| Crystal | Space group | Case | Theory | Remark | Migration barrier for diffusion in three dimensions (without zero-point energy) [eV] | Migration barrier for diffusion in three dimensions (with zero-point energy from r2SCAN) [eV] |
|---|---|---|---|---|---|---|
| TiAl3 | I4/mmm | C migration by the interstitial mechanism | RPBE on rescaled r2SCAN geometries | not checked against measurements | 2.05 | 2.02 |
| Al3Sc | Pm-3m | P migration by the interstitial mechanism | r2SCAN+rVV10 on rescaled r2SCAN geometries | not checked against measurements | 1.90 | 1.89 |